Calculated properties

Q: What does TASK on r²SCAN+rVV10 geometries give for γ-InSe (R3m) with Si on 3.12% of the In sites (5.3×10²⁰ cm⁻³) (bulk layered crystal, periodic array of neutral dopants, site beside 3 Se and 1 In (in its layer's upper half, along z), at the undoped r2SCAN+rVV10 lattice, site symmetry 3m, no spin-orbit coupling) (remark: the same calculation in HSE06 missed its lab check; another form is close in energy, and other methods may prefer it; the sampled k-points may miss some valleys)?
A: The absorption-edge blueshift for the pristine host with as many added electrons and a uniform compensating background is 0.813 eV, the electron effective mass from the plasma frequency (undoped host in jellium, same n) is 0.392 m_e and the unscreened ω$_{p}$ of the jellium-compensated pristine host at equal electron concentration is 1.37 eV.

Q: What does TASK on r²SCAN geometries give for InP (F-43m) at 6.25% Hg occupancy of the In site (1.2×10²¹ Hg atoms per cm³) (neutral dopants in a periodic supercell, lattice constants fixed at the undoped r2SCAN+rVV10 values, without SOC) (remark: the same calculation in HSE06 missed its lab check)?
A: The increase in the optical gap ΔE$_{g}$,opt is 0.314 eV, the optical (conductivity) effective mass of holes is 0.517 m_e and the ħω_p is 1.81 eV.

Task: estimate the TASK on r²SCAN geometries result for Ta-doped β-Ga$_{2}$O$_{3}$ (C2/m, 4.17% of Ga sites substituted, 1.6×10²¹ cm⁻³) (ordered neutral dopants, site CN = 6 (O neighbors), undoped-host lattice (r2SCAN), site sym. m, w/o SOC) (remark: the same calculation in HSE06 missed its lab check; dopant states pin the Fermi level, so the carrier count is an estimate).
Answer: rigid-band blue shift of the absorption edge of the undoped host at the same electron density 1.101 eV, optical effective mass of the undoped host in the rigid-band approximation at the same electron concentration 0.459 m_e and unscreened intraband plasma energy ħω_p of the dopant-free host with the Fermi level rigidly shifted to the same electron density 1.88 eV

Task: estimate the TASK on r²SCAN geometries result for CdTe:Na (F-43m, N_Na = 9.0×10²⁰ cm⁻³, 6.25% of Cd sites) (neutral dopants in a periodic supercell, lattice constants fixed at the undoped r2SCAN+rVV10 values, without SOC) (remark: the same calculation in HSE06 missed its lab check).
Answer: absorption-edge blueshift of the pristine host in the rigid-band approximation (RBA) at equivalent hole doping 0.362 eV, m$_{opt}$ (pristine host, rigid-band model, equal hole density) 0.640 m_e and unscreened plasma energy E$_{p}$ for an equal density of holes in the frozen band structure of the undoped crystal 1.39 eV

Task: estimate the r2SCAN result for InAs (F-43m) with Hg on 6.25% of the In sites (1.1×10²¹ cm⁻³) (periodic array of neutral dopants, at the undoped r2SCAN+rVV10 lattice, no spin-orbit coupling) (remark: the same calculation in HSE06 missed its lab check).
Answer: absorption-edge blueshift of the pristine host in the rigid-band approximation (RBA) at equivalent hole doping 0.555 eV, m$_{opt}$ (pristine host, rigid-band model, equal hole density) 0.499 m_e and unscreened plasma energy E$_{p}$ for an equal density of holes in the frozen band structure of the undoped crystal 1.75 eV

Q: What does TASK on r²SCAN geometries give for Zn2SnO4 (P4122) with F on 1.56% of the O sites (7.7×10²⁰ cm⁻³) (periodic array of neutral dopants, site beside 3 Zn and 1 Sn, at the undoped r2SCAN lattice, site symmetry 1, no spin-orbit coupling) (remark: the same calculation in HSE06 missed its lab check; another form is close in energy, and other methods may prefer it)?
A: The rigid-band blue shift of the absorption edge of the undoped host at the same electron density is 0.881 eV, the optical effective mass of the undoped host in the rigid-band approximation at the same electron concentration is 0.416 m_e and the unscreened intraband plasma energy ħω_p of the dopant-free host with the Fermi level rigidly shifted to the same electron density is 1.60 eV.

Task: estimate the LAK on r²SCAN geometries result for wurtzite CdSe (P63mc) with an Br-for-Se substitution level of 2.78%, 4.9×10²⁰ per cm³ (neutral dopants in a periodic supercell, lattice constants fixed at the undoped r2SCAN+rVV10 values, without SOC) (remark: the same calculation in HSE06 missed its lab check).
Answer: rigid-band blue shift of the absorption edge of the undoped host at the same electron density 1.159 eV, optical effective mass of the undoped host in the rigid-band approximation at the same electron concentration 0.337 m_e and unscreened intraband plasma energy ħω_p of the dopant-free host with the Fermi level rigidly shifted to the same electron density 1.41 eV

Task: estimate the HSE06 on r²SCAN geometries result for Cd-doped Ge (Fd-3m, 3.12 at.% substitutional Cd, 1.4×10²¹ cm⁻³) (neutral dopants on a regular lattice, r2SCAN cell of the dopant-free crystal, SOC off, L valley used for the CBM) (remark: this method missed its lab check).
Answer: absorption-edge blueshift of the pristine host in the rigid-band approximation (RBA) at equivalent hole doping 1.288 eV, m$_{opt}$ (pristine host, rigid-band model, equal hole density) 0.357 m_e and unscreened plasma energy E$_{p}$ for an equal density of holes in the frozen band structure of the undoped crystal 3.25 eV

Q: What does TASK on r²SCAN geometries give for InSb:Sn (F-43m, N_Sn = 2.3×10²⁰ cm⁻³, 1.56% of In sites) (neutral dopants in a periodic supercell, lattice constants fixed at the undoped r2SCAN+rVV10 values, without SOC) (remark: the same calculation in HSE06 missed its lab check; the sampled k-points may miss some valleys)?
A: The absorption-edge blueshift for the pristine host with as many added electrons and a uniform compensating background is 0.956 eV, the electron effective mass from the plasma frequency (undoped host in jellium, same n) is 0.175 m_e and the unscreened ω$_{p}$ of the jellium-compensated pristine host at equal electron concentration is 1.33 eV.

Q: What does HSE06 on r²SCAN+rVV10 geometries give for γ-InSe (R3m) with P on 3.12% of the Se sites (5.3×10²⁰ cm⁻³) (bulk layered crystal, periodic array of neutral dopants, site beside 3 In (in its layer's lower half, along z), at the undoped r2SCAN+rVV10 lattice, site symmetry 3m, no spin-orbit coupling) (remark: this method missed its lab check; another form is close in energy, and other methods may prefer it)?
A: The absorption-edge blueshift of the pristine host in the rigid-band approximation (RBA) at equivalent hole doping is 0.624 eV, the m$_{opt}$ (pristine host, rigid-band model, equal hole density) is 0.529 m_e and the unscreened plasma energy E$_{p}$ for an equal density of holes in the frozen band structure of the undoped crystal is 1.18 eV.

Task: estimate the r2SCAN result for InSb:C (F-43m, N_C = 4.5×10²⁰ cm⁻³, 3.12% of Sb sites) (neutral dopants in a periodic supercell, lattice constants fixed at the undoped r2SCAN+rVV10 values, without SOC) (remark: the same calculation in HSE06 missed its lab check; the doped cell's gap is inverted).
Answer: increase in the optical gap ΔE$_{g}$,opt 0.156 eV

Q: What does HSE06 on r²SCAN geometries give for GaAlAs2 (P-4m2) with Se on 6.25% of the As sites (1.4×10²¹ cm⁻³) (ordered alloy, periodic array of neutral dopants, at the undoped r2SCAN lattice, no spin-orbit coupling) (remark: this method missed its lab check; the sampled k-points may miss some valleys)?
A: The absorption-edge blueshift for the pristine host with as many added electrons and a uniform compensating background is 0.457 eV, the electron effective mass from the plasma frequency (undoped host in jellium, same n) is 0.354 m_e and the unscreened ω$_{p}$ of the jellium-compensated pristine host at equal electron concentration is 2.31 eV.

Task: estimate the TASK on r²SCAN geometries result for InGaZnO$_{4}$ (space group R3m) with 4% W substitution on the Zn sublattice (4.9×10²⁰ cm⁻³) (Ga and Zn separated into different layers, periodic neutral dopants, undoped r2SCAN lattice parameters, site sym. 3m, w/o SOC) (remark: the same calculation in HSE06 missed its lab check).
Answer: rigid-band blue shift of the absorption edge of the undoped host at the same electron density 1.058 eV, optical effective mass of the undoped host in the rigid-band approximation at the same electron concentration 0.424 m_e and unscreened intraband plasma energy ħω_p of the dopant-free host with the Fermi level rigidly shifted to the same electron density 1.79 eV

Task: estimate the HSE06 on r²SCAN geometries result for ZnTe (F-43m) at 6.25% Cu occupancy of the Zn site (1.1×10²¹ Cu atoms per cm³) (neutral dopants in a periodic supercell, lattice constants fixed at the undoped r2SCAN+rVV10 values, without SOC) (remark: this method missed its lab check).
Answer: absorption-edge blueshift of the pristine host in the rigid-band approximation (RBA) at equivalent hole doping 0.465 eV, m$_{opt}$ (pristine host, rigid-band model, equal hole density) 0.533 m_e and unscreened plasma energy E$_{p}$ for an equal density of holes in the frozen band structure of the undoped crystal 1.70 eV

Q: What does LAK on r²SCAN geometries give for β-Ga2O3 (C2/m) with Ta on 8.33% of the Ga sites (3.2×10²¹ cm⁻³) (periodic array of neutral dopants, site beside 6 O, at the undoped r2SCAN lattice, site symmetry m, no spin-orbit coupling) (remark: the same calculation in HSE06 missed its lab check; dopant states pin the Fermi level, so the carrier count is an estimate)?
A: The rigid-band blue shift of the absorption edge of the undoped host at the same electron density is 1.498 eV, the optical effective mass of the undoped host in the rigid-band approximation at the same electron concentration is 0.513 m_e and the unscreened intraband plasma energy ħω_p of the dopant-free host with the Fermi level rigidly shifted to the same electron density is 2.30 eV.

Task: estimate the TASK on r²SCAN geometries result for GaSb (F-43m) with Te on 1.56% of the Sb sites (2.7×10²⁰ cm⁻³) (periodic array of neutral dopants, at the undoped r2SCAN+rVV10 lattice, no spin-orbit coupling) (remark: the same calculation in HSE06 missed its lab check; the sampled k-points may miss some valleys).
Answer: absorption-edge blueshift for the pristine host with as many added electrons and a uniform compensating background 0.459 eV, electron effective mass from the plasma frequency (undoped host in jellium, same n) 0.159 m_e and unscreened ω$_{p}$ of the jellium-compensated pristine host at equal electron concentration 1.54 eV

Q: What does TASK on r²SCAN geometries give for Ce:MgZnO$_{2}$ (Pmc2₁) at [Ce] = 6.6×10²⁰ cm⁻³, i.e. 3.12% of the Zn sites (atomically ordered alloy, neutral dopants on a regular lattice, r2SCAN cell of the dopant-free crystal, SOC off) (remark: the same calculation in HSE06 missed its lab check)?
A: The rigid-band blue shift of the absorption edge of the undoped host at the same electron density is 0.695 eV, the optical effective mass of the undoped host in the rigid-band approximation at the same electron concentration is 0.459 m_e and the unscreened intraband plasma energy ħω_p of the dopant-free host with the Fermi level rigidly shifted to the same electron density is 1.41 eV.

Q: What does TASK on r²SCAN geometries give for ZnTe (F-43m) at 6.25% Li occupancy of the Zn site (1.1×10²¹ Li atoms per cm³) (neutral dopants in a periodic supercell, lattice constants fixed at the undoped r2SCAN+rVV10 values, without SOC) (remark: the same calculation in HSE06 missed its lab check)?
A: The increase in the optical gap ΔE$_{g}$,opt is 0.531 eV, the optical (conductivity) effective mass of holes is 0.574 m_e and the ħω_p is 1.63 eV.

Q: What does HSE06 on r²SCAN geometries give for bulk Ge (Fd-3m) containing Mg_Ge defects at a site fraction of 1.56% (6.8×10²⁰ cm⁻³) (neutral dopants on a regular lattice, r2SCAN cell of the dopant-free crystal, SOC off, L valley used for the CBM) (remark: this method missed its lab check)?
A: The increase in the absorption threshold energy on adding the same number of holes to the undoped host in jellium is 0.837 eV, the optical mass of the pristine host at the same hole density with compensating jellium is 0.315 m_e and the unscreened plasma energy of the undoped host at the same hole concentration with a jellium background is 2.45 eV.

Q: What does TASK on r²SCAN geometries give for GaSb:C (F-43m, N_C = 2.7×10²⁰ cm⁻³, 1.56% of Sb sites) (neutral dopants in a periodic supercell, lattice constants fixed at the undoped r2SCAN+rVV10 values, without SOC) (remark: the same calculation in HSE06 missed its lab check)?
A: The absorption-edge blueshift of the pristine host in the rigid-band approximation (RBA) at equivalent hole doping is 0.322 eV, the m$_{opt}$ (pristine host, rigid-band model, equal hole density) is 0.293 m_e and the unscreened plasma energy E$_{p}$ for an equal density of holes in the frozen band structure of the undoped crystal is 1.14 eV.

Task: estimate the LAK on r²SCAN geometries result for wurtzite-structure CdSe (P6₃mc) with an Ga concentration of 1.1×10²¹ cm⁻³, i.e. 6.25% of the Cd replaced (neutral dopants in a periodic supercell, lattice constants fixed at the undoped r2SCAN+rVV10 values, without SOC) (remark: the same calculation in HSE06 missed its lab check).
Answer: rigid-band blue shift of the absorption edge of the undoped host at the same electron density 1.501 eV, optical effective mass of the undoped host in the rigid-band approximation at the same electron concentration 0.471 m_e and unscreened intraband plasma energy ħω_p of the dopant-free host with the Fermi level rigidly shifted to the same electron density 1.79 eV

Q: What does LAK on r²SCAN geometries give for InSb:Cd (F-43m, N_Cd = 2.3×10²⁰ cm⁻³, 1.56% of In sites) (neutral dopants in a periodic supercell, lattice constants fixed at the undoped r2SCAN+rVV10 values, without SOC) (remark: the same calculation in HSE06 missed its lab check)?
A: The increase in the optical gap ΔE$_{g}$,opt is 0.258 eV, the optical (conductivity) effective mass of holes is 0.377 m_e and the ħω_p is 0.908 eV.

Task: estimate the r2SCAN result for In2O3 (Ia-3) with Hf on 1.56% of the In sites (4.8×10²⁰ cm⁻³) (periodic array of neutral dopants, site beside 6 O, at the undoped r2SCAN lattice, site symmetry 2, no spin-orbit coupling) (remark: the same calculation in HSE06 missed its lab check; another form is close in energy, and other methods may prefer it).
Answer: rigid-band blue shift of the absorption edge of the undoped host at the same electron density 0.854 eV, optical effective mass of the undoped host in the rigid-band approximation at the same electron concentration 0.329 m_e and unscreened intraband plasma energy ħω_p of the dopant-free host with the Fermi level rigidly shifted to the same electron density 1.41 eV

Q: What does LAK on r²SCAN geometries give for GaSb (F-43m) with Cd on 6.25% of the Ga sites (1.1×10²¹ cm⁻³) (periodic array of neutral dopants, at the undoped r2SCAN+rVV10 lattice, no spin-orbit coupling) (remark: the same calculation in HSE06 missed its lab check)?
A: The increase in the optical gap ΔE$_{g}$,opt is 0.629 eV, the optical (conductivity) effective mass of holes is 0.362 m_e and the ħω_p is 2.05 eV.